Computed values

ZrVN2 (zirconium vanadium nitride) [P4/mmm] by v2-sregTM -> spectral reflectance at 589 nm 22.60 %, real refractive index (589 nm) 1.851, k at 589 nm 1.199, real refractive index (193 nm) 2.531, k at 193 nm 1.607
intermetallic ZrRhCuZn [F222] by PBEsol -> average DOS within approximately ±0.4 eV of the Fermi level 0.618 states/eV per atom
MgY2Ag5 [I4/mmm] by BEEF-vdW -> average DOS within approximately ±0.4 eV of the Fermi level 0.582 states/eV per atom
Ca2Ir3Si (calcium iridium silicide) [R-3m], neutral V_{Si}, 24-atom cell, from the pure elements by optB86b-vdW (remark: doubtful: it includes the strain energy of another functional's geometry) -> E_f 3.38 eV